When the neutral O self-interstitial in cubic radium scandium platinum oxide Ra2ScPtO6 [Fm-3m] (pure-element reservoirs, 40-atom supercell) is calculated with DFT-r2SCAN, the E_f is 4.11 eV.
We ran DFT-PBEsol on a neutral Co-on-Si antisite defect (next to 4 Co, 2 Ge, 4 Ru and 4 Si) in orthorhombic Ru3Co3Ge2Si4 [Amm2] (pure-element reservoirs, 36-atom supercell) and found that its E_f is 0.64 eV.
When a neutral vacancy on the Ir sublattice (site 1 of 2) in rhombohedral lithium iridium silver oxide LiIr2AgO6 [R3] (pure-element reservoirs, 40-atom supercell) is calculated with PET-MAD-S 1.6 (machine-learned potential), the E_f is 2.08 eV.
We ran DFT (LDA) on a neutral vacancy on the Ru sublattice in tetragonal zirconium ruthenium silicide ZrRu2Si2 [I4/mmm] (pure-element reservoirs, 25-atom supercell) (remark: doubtful: it includes the strain energy of another functional's geometry) and found that its E_f is 2.16 eV.
We ran PET-MAD-S 1.6 (machine-learned potential) on a neutral C-on-N antisite defect in hexagonal NbMoCN [P-6m2] (pure-element reservoirs, 32-atom supercell) and found that its E_f is 1.19 eV.
We ran r²SCAN+rVV10 on a neutral vacancy on the S sublattice (next to 1 Hg and 3 Zn) in trigonal magnesium mercury zinc sulfide Mg2HgZnS4 [P3m1] (pure-element reservoirs, 32-atom supercell) and found that its E_f is 2.48 eV.
When a neutral vacancy on the N sublattice (next to 1 Al and 3 In) in trigonal indium gallium aluminum nitride In4GaAlN6 [P3] (pure-element reservoirs, 36-atom supercell) is calculated with DFT-HSE06 (remark: doubtful: it includes the strain energy of another functional's geometry), the E_f is 2.24 eV.
When a neutral vacancy on the Ga sublattice in monoclinic Rh6PtGa intermetallic [C2/m] (pure-element reservoirs, 32-atom supercell) is calculated with DFT-HSE06 (remark: doubtful: it includes the strain energy of another functional's geometry), the E_f is 3.69 eV.
When a neutral vacancy on the Cu sublattice (site 4 of 5) in tetragonal Cu14ZnIn intermetallic [P4/mmm] (pure-element reservoirs, 32-atom supercell) is calculated with DFT-r2SCAN, the E_f is 1.28 eV.
We ran WC on a neutral Mn-on-Cu antisite defect (site 1 of 2) in hexagonal MnAuCu6 intermetallic [P-6m2] (pure-element reservoirs, 24-atom supercell) (remark: not the ground state; doubtful: it includes the strain energy of another functional's geometry) and found that its E_f is 0.44 eV.
When a neutral vacancy on the P sublattice in orthorhombic GaAl3P2As2 [Cmm2] (pure-element reservoirs, 32-atom supercell) is calculated with r²SCAN+rVV10, the E_f is 4.47 eV.
We ran SOGGA on a neutral vacancy on the P sublattice (next to 2 Al and 2 In) in monoclinic InAl7P3As5 [Cm] (pure-element reservoirs, 48-atom supercell) (remark: doubtful: it includes the strain energy of another functional's geometry) and found that its E_f is 2.96 eV.
We ran DFT (LDA) on a neutral B-on-As antisite (next to 3 Al and 1 In) in InAl2BAs4 [R3m] (32-atom cell, from the pure elements) (remark: doubtful: it includes the strain energy of another functional's geometry) and found that its E_f is 2.61 eV.
When a neutral Al vacancy (next to 8 Al, 2 Mo and 2 Ta) in TaMoCuAl8 [Cm] (33-atom cell, from the pure elements) is calculated with DFT-r2SCAN, the E_f is 2.06 eV.
When a neutral Li interstitial in monoclinic potassium tantalum oxide KTaO3 [C2/m] (pure-element reservoirs, 30-atom supercell) is calculated with GAM (remark: doubtful: it includes the strain energy of another functional's geometry), the E_f is 1.26 eV.
When a neutral Ge interstitial in Ge3Si [R-3] (64-atom cell, Si-rich) is calculated with DFT (LDA) (remark: doubtful: it includes the strain energy of another functional's geometry), the E_f is 2.44 eV.
We ran DFT-HSE06 on a neutral vacancy on the Cu sublattice (9-fold site) in tetragonal Au2Cu2Sn intermetallic [I4mm] (pure-element reservoirs, 25-atom supercell) (remark: doubtful: it includes the strain energy of another functional's geometry) and found that its E_f is 0.05 eV.
We ran PET-OMat-S (machine-learned potential) on the neutral Cu self-interstitial in rhombohedral CaCu2Al intermetallic [R-3m] (pure-element reservoirs, 32-atom supercell) and found that its E_f is 0.55 eV.
When a neutral vacancy on the Ni sublattice in cubic NbRhNi4 intermetallic [F-43m] (pure-element reservoirs, 24-atom supercell) is calculated with SevenNet-l3i5 (machine-learned potential), the E_f is 0.77 eV.
We ran DFT-PBEsol on a neutral vacancy on the Y sublattice in rhombohedral yttrium lutetium aluminum oxide Y2LuAlO6 [R-3] (pure-element reservoirs, 30-atom supercell) (remark: doubtful) and found that its E_f is 11.98 eV.
We ran DFT-HSE06 on the neutral Ga self-interstitial in orthorhombic Ga3Al3As4Sb2 [Pmm2] (pure-element reservoirs, 24-atom supercell) (remark: doubtful: it includes the strain energy of another functional's geometry) and found that its E_f is 2.59 eV.
When a neutral Te-on-Cd antisite (site 1 of 4) in Cd6SSe2Te3 [Pmm2] (24-atom cell, from the pure elements) is calculated with r²SCAN+D3(BJ) (remark: doubtful: it includes the strain energy of another functional's geometry), the E_f is 2.80 eV.
We ran r²SCAN+D3(BJ) on a neutral Pd-on-Nb antisite in TiNbPdZn [P4mm] (32-atom cell, from the pure elements) and found that its E_f is -0.37 eV.
When a neutral Mo-on-Nb antisite defect (site 2 of 3) in monoclinic Nb3W3Mo intermetallic [Cm] (pure-element reservoirs, 28-atom supercell) is calculated with DFT-r2SCAN, the E_f is -0.12 eV.
When a neutral Co-on-Al antisite defect (11-fold site) in tetragonal TiCoAl5 intermetallic [P4/mmm] (pure-element reservoirs, 28-atom supercell) is calculated with r²SCAN-L (remark: doubtful: it includes the strain energy of another functional's geometry), the E_f is 0.66 eV.
When a neutral Ni-on-Fe antisite defect (next to 1 Co, 5 Fe and 2 Ni) in monoclinic Fe5Co2Ni intermetallic [Pm] (pure-element reservoirs, 32-atom supercell) is calculated with PET-OMat-S (machine-learned potential), the E_f is 0.04 eV.
When a neutral vacancy on the Pd sublattice in rhombohedral Sc4CoPd2Zn intermetallic [R-3m] (pure-element reservoirs, 32-atom supercell) is calculated with DFT-r2SCAN, the E_f is 2.21 eV.
We ran r²SCAN+D4 on a neutral Li interstitial in LiAcSbH [P3m1] (32-atom cell, from the pure elements) (remark: doubtful) and found that its E_f is 1.75 eV.
When the neutral Bi self-interstitial in rhombohedral PtPd3Bi8 intermetallic [R-3] (pure-element reservoirs, 24-atom supercell) is calculated with r²SCAN+SOC (remark: doubtful: it includes the strain energy of another functional's geometry), the E_f is 3.06 eV.
When a neutral O vacancy (site 4 of 4) in Rb4CuSi2O7 [P-1] (28-atom cell, from the pure elements) is calculated with optPBE-vdW (remark: doubtful: it includes the strain energy of another functional's geometry), the E_f is 4.89 eV.
We ran rVV10 on a neutral vacancy on the Cd sublattice (site 1 of 6) in orthorhombic Cd2SeTe [Pmm2] (pure-element reservoirs, 24-atom supercell) (remark: doubtful: it includes the strain energy of another functional's geometry) and found that its E_f is 2.87 eV.
We ran DFT-r2SCAN on a neutral Rh-on-Ge antisite defect (site 1 of 4) in monoclinic rhodium palladium germanide RhPd3Ge4 [Pm] (pure-element reservoirs, 32-atom supercell) and found that its E_f is 2.24 eV.